Compound	Symmetry	System	Functional	Remark	Specific surface energy [J m⁻²]
Ta2NbGa2	P4/mbm	(100) surface, 6.8 Å film	HSE06 hybrid DFT	doubtful: it includes the strain energy of another functional's geometry	2.91
tetragonal In<sub>3</sub>Ga<sub>2</sub>As<sub>2</sub>Sb<sub>3</sub>(100) slab	I-4m2, No. 119	slab thickness = 8.7 Å	SOGGA	doubtful: it includes the strain energy of another functional's geometry	0.50
tetragonal Cu<sub>2</sub>CdSiS<sub>4</sub>(100) slab	I-42m, No. 121	slab thickness = 13.5 Å	PET-MAD-S 1.6 (machine-learned potential)	-	0.90
tetragonal NbTe<sub>4</sub>(100) slab	P4/mcc, No. 124	slab thickness = 19.5 Å	r2SCAN meta-GGA	-	0.14
hexagonal Ca<sub>3</sub>ZnAl<sub>3</sub>Ge<sub>2</sub>(10-10) slab	P-62m, No. 189	slab thickness = 12.1 Å	MACE-MPA-0 (machine-learned potential)	-	0.85
monoclinic MgCu<sub>2</sub>In<sub>2</sub>S<sub>5</sub>(010) slab	Cm, No. 8	slab thickness = 3.9 Å	DFT (PBEsol)	-	0.44
tetragonal Ag<sub>2</sub>CdSiTe<sub>4</sub>(100) slab	I-42m, No. 121	slab thickness = 12.5 Å	MACE-MPA-0+D3(BJ) (machine-learned potential)	-	0.61
orthorhombic SrZn<sub>2</sub>InGa(100) slab	Imm2, No. 44	slab thickness = 8.7 Å	HSE06 hybrid DFT	doubtful: it includes the strain energy of another functional's geometry	0.84
monoclinic Au<sub>8</sub>In(100) slab	C2/m, No. 12	slab thickness = 4.3 Å	PET-MAD-S 1.6 (machine-learned potential)	-	1.06
rhombohedral Cd<sub>4</sub>ZnSTe<sub>4</sub>(11-20) slab	R3m, No. 160	slab thickness = 6.6 Å	DFT-LDA	doubtful: it includes the strain energy of another functional's geometry	0.42
tetragonal TaRuCo<sub>2</sub>(100) slab	I4/mmm, No. 139	slab thickness = 5.5 Å	DFT (PBEsol)	-	3.30
tetragonal WMo<sub>2</sub>Cr(110) slab	P4/mmm, No. 123	slab thickness = 4.3 Å	MS-PBEl	doubtful: it includes the strain energy of another functional's geometry	3.02
orthorhombic Pd<sub>2</sub>PtGe<sub>2</sub>(010) slab	Cmc2<sub>1</sub>, No. 36	slab thickness = 13.6 Å	SevenNet-l3i5 (machine-learned potential)	-	0.80
tetragonal HfPd<sub>2</sub>Ag(110) slab	P4/mmm, No. 123	slab thickness = 12.0 Å	HSE06 hybrid DFT	doubtful: it includes the strain energy of another functional's geometry	1.44
hexagonal Ca<sub>3</sub>PdIn<sub>3</sub>Ge<sub>2</sub>(10-10) slab	P-62m, No. 189	slab thickness = 12.6 Å	r2SCAN+SOC	doubtful: it includes the strain energy of another functional's geometry	0.93
zircon-type YCrO<sub>4</sub>(110) slab	-	slab thickness = 7.5 Å	BLYP	doubtful: it includes the strain energy of another functional's geometry	0.59
tetragonal LaSnO(100) slab	P4/nmm, No. 129	slab thickness = 10.1 Å	DFT-LDA	doubtful: it includes the strain energy of another functional's geometry	0.83
monoclinic CuBiO<sub>3</sub>(001) slab	P2<sub>1</sub>/c, No. 14	slab thickness = 8.4 Å	DFT (PBEsol)	-	0.36
CuPdBiSe3	P212121	(001) surface, 20.0 Å film	PET-OMat-S+D3(BJ) (machine-learned potential)	-	0.51
hexagonal La<sub>3</sub>Pt<sub>2</sub>NiIn<sub>3</sub>(10-10) slab	P-62m, No. 189	slab thickness = 13.1 Å	r2SCAN+rVV10	-	1.39
monoclinic Bi<sub>2</sub>AsS<sub>2</sub>(010) slab	C2/m, No. 12	slab thickness = 4.0 Å	r2SCAN meta-GGA	-	0.37
TiFe2Al5	I4/mmm	(100) surface, 9.8 Å film	EAM (force field)	-	1.20
monoclinic Sc<sub>3</sub>AsTe<sub>3</sub>(010) slab	P2<sub>1</sub>/m, No. 11	slab thickness = 9.9 Å	r2SCAN meta-GGA	-	0.72
ZrPd6Au2	C2/m	(100) surface, 16.8 Å film	DFT (PBEsol)	-	1.80